TiRhCoSn (R3m, #160) by PET-OMat-S (machine-learned potential) → GH 66.91 GPa, modulus of elasticity (Hill average) 177.3 GPa, elastic stiffness c11 268.5 GPa, elastic stiffness c12 125.0 GPa, elastic stiffness c13 112.4 GPa, elastic stiffness c33 280.5 GPa
Cd2Cu5S7 (R3m, #160) by PET-OMat-S (machine-learned potential) → GH 11.49 GPa, modulus of elasticity (Hill average) 32.68 GPa, elastic stiffness c11 86.86 GPa, elastic stiffness c12 61.61 GPa, elastic stiffness c13 54.59 GPa, elastic stiffness c33 118.6 GPa
ScGa (Pnma), on the lattice of ScSi by MACE-MPA-0 (machine-learned potential) → GH 36.16 GPa, modulus of elasticity (Hill average) 98.77 GPa, ν_VRH 0.366, speed of sound (longitudinal, polycrystalline) 5.687 km/s, transverse acoustic velocity vT in polycrystalline form 2.617 km/s, elastic Debye temperature θD 334.8 K
C6H4F4Cl2N2 (P-1, #2) by rVV10 → GH 5.94 GPa, modulus of elasticity (Hill average) 15.37 GPa, ν_VRH 0.294
SrFe2O4 (Imma) by r²SCAN → GH 57.46 GPa, modulus of elasticity (Hill average) 151.6 GPa, largest local spin magnetic moment μ_spin 3.845 μ_B, ν_VRH 0.320, speed of sound (longitudinal, polycrystalline) 6.632 km/s
Fe5Pd6Ge (Immm, #71) by PET-OMat-S (machine-learned potential) → GH 57.85 GPa, modulus of elasticity (Hill average) 152.4 GPa, ν_VRH 0.317, speed of sound (longitudinal, polycrystalline) 4.709 km/s, transverse acoustic velocity vT in polycrystalline form 2.436 km/s, elastic Debye temperature θD 336.4 K
La4Tl3 (R-3, #148) by PET-MAD-S 1.6 (machine-learned potential) → GH 14.58 GPa, modulus of elasticity (Hill average) 39.55 GPa, elastic stiffness c11 70.18 GPa, elastic stiffness c12 36.11 GPa, elastic stiffness c13 32.74 GPa, elastic stiffness c33 70.35 GPa
CdAlPTe (R3m, #160) by SevenNet-l3i5 (machine-learned potential) → GH 21.08 GPa, modulus of elasticity (Hill average) 56.05 GPa, elastic stiffness c11 83.18 GPa, elastic stiffness c12 37.06 GPa, elastic stiffness c13 37.24 GPa, elastic stiffness c33 105.7 GPa
FeGe2 (C2/m, #12) by PET-OMat-S (machine-learned potential) → GH 75.20 GPa, modulus of elasticity (Hill average) 188.3 GPa, ν_VRH 0.252, speed of sound (longitudinal, polycrystalline) 5.434 km/s, transverse acoustic velocity vT in polycrystalline form 3.128 km/s, elastic Debye temperature θD 424.3 K
Zn2ScPN4 (I-4), on the lattice of Zn2GaPN4 by PBEsol → GH 61.73 GPa, modulus of elasticity (Hill average) 169.9 GPa, elastic stiffness c11 291.1 GPa, elastic stiffness c12 182.4 GPa, elastic stiffness c13 210.7 GPa
NbAuIn (P63/mmc), on the lattice of NbAuAl by PET-MAD-S 1.6 (machine-learned potential) → GH 82.38 GPa, modulus of elasticity (Hill average) 219.7 GPa, elastic stiffness c11 380.0 GPa, elastic stiffness c12 216.3 GPa, elastic stiffness c13 130.7 GPa, elastic stiffness c33 303.4 GPa
PbGd2NiO5 (Immm, #71) by PET-OMat-S (machine-learned potential) → GH 47.02 GPa, modulus of elasticity (Hill average) 125.5 GPa, ν_VRH 0.335, speed of sound (longitudinal, polycrystalline) 4.682 km/s, transverse acoustic velocity vT in polycrystalline form 2.333 km/s, elastic Debye temperature θD 322.6 K